First-principles data

| Crystal | Space group | Theory | Remark | Result |
|---|---|---|---|---|
| Cu5AuZn7 | No. 44 | r²SCAN | - | states at Fermi level with spin-orbit coupling 0.25 per eV per atom |
| Cr4CoIr3 | No. 139 | r²SCAN | - | states at Fermi level with spin-orbit coupling 1.22 per eV per atom; cohesive energy with spin-orbit coupling 4.84 eV/atom |
| MgHf2Co2 | No. 127 | r²SCAN | - | states at Fermi level with spin-orbit coupling 0.81 per eV per atom; cohesive energy with spin-orbit coupling 4.77 eV/atom |
| MnSb3(PO4)4 | No. 6 | r2SCAN+U | - | states at Fermi level with spin-orbit coupling 0.15 per eV per atom |
| Ag6TeF12 | No. 148 | r²SCAN | - | states at Fermi level with spin-orbit coupling 0.39 per eV per atom |
| MgAu5Zn4 | P4/mmm | r²SCAN | - | states at Fermi level with spin-orbit coupling 0.23 per eV per atom |
| Co2RhSn3 | Cmmm | r²SCAN | - | states at Fermi level with spin-orbit coupling 0.32 per eV per atom |
| RbAgSnTe3 | P21/m | r2SCAN+rVV10 | - | states at Fermi level with spin-orbit coupling 0.10 per eV per atom |
| Y2RhAuC | No. 123 | r²SCAN | - | states at Fermi level with spin-orbit coupling 0.27 per eV per atom |
| BaIrAuGa2 | P4/mmm | r²SCAN | - | states at Fermi level with spin-orbit coupling 0.26 per eV per atom |
| La11Au4In9 | No. 65 | r²SCAN | - | states at Fermi level with spin-orbit coupling 0.66 per eV per atom |
| SrAu2Zn5 | Immm | r²SCAN | - | states at Fermi level with spin-orbit coupling 0.37 per eV per atom |
| La6Sb5Te | No. 12 | r2SCAN+rVV10 | - | states at Fermi level with spin-orbit coupling 0.24 per eV per atom |
| CaLaIrCu | No. 38 | r²SCAN | - | states at Fermi level with spin-orbit coupling 0.55 per eV per atom; cohesive energy with spin-orbit coupling 4.44 eV/atom |
| Au3Sn2Sb | No. 15 | r²SCAN | - | states at Fermi level with spin-orbit coupling 0.38 per eV per atom |
| Cr2Pt9Ag | No. 123 | r²SCAN | - | states at Fermi level with spin-orbit coupling 1.10 per eV per atom |
| SrCaLa2Te4 | P2/m | r2SCAN+rVV10 | - | states at Fermi level with spin-orbit coupling 0.47 per eV per atom |
| Sc3Au2Al4 | No. 12 | r²SCAN | - | states at Fermi level with spin-orbit coupling 0.55 per eV per atom |
| TbCoSn2 | No. 2 | r²SCAN | 4f levels left out | states at Fermi level with spin-orbit coupling 0.29 per eV per atom |
| Y2Cu2Sn | P4/mbm | r²SCAN | - | states at Fermi level with spin-orbit coupling 0.54 per eV per atom |
| Ag2AuZn | No. 139 | r²SCAN | - | states at Fermi level with spin-orbit coupling 0.27 per eV per atom |
| Ba2AuBi5 | I4mm | r2SCAN+rVV10 | - | states at Fermi level with spin-orbit coupling 0.56 per eV per atom |
| La4Pd7Au | No. 2 | r²SCAN | - | states at Fermi level with spin-orbit coupling 0.45 per eV per atom |
| Ti4C2AsTe | No. 187 | r²SCAN | - | states at Fermi level with spin-orbit coupling 0.43 per eV per atom |
| Ti6ZnBi | No. 187 | r²SCAN | - | states at Fermi level with spin-orbit coupling 0.59 per eV per atom |
| MgAu4Bi5 | C2/m | r2SCAN+rVV10 | - | states at Fermi level with spin-orbit coupling 0.25 per eV per atom |
| Y2CTe | No. 160 | r²SCAN | - | states at Fermi level with spin-orbit coupling 0.07 per eV per atom |
| TaNb2Te4S2 | No. 156 | r2SCAN+rVV10 | - | states at Fermi level with spin-orbit coupling 0.58 per eV per atom |
| Hf2Ta2AlC3 | No. 194 | r²SCAN | - | states at Fermi level with spin-orbit coupling 0.31 per eV per atom; cohesive energy with spin-orbit coupling 7.53 eV/atom |
| Ba2Zn4In3Sn | No. 115 | r²SCAN | - | states at Fermi level with spin-orbit coupling 0.43 per eV per atom |
| Mg2Ir2Ge | No. 15 | r²SCAN | - | states at Fermi level with spin-orbit coupling 0.14 per eV per atom |
| Dy5Bi3 | No. 62 | r2SCAN+rVV10 | - | states at Fermi level with spin-orbit coupling 0.69 per eV per atom |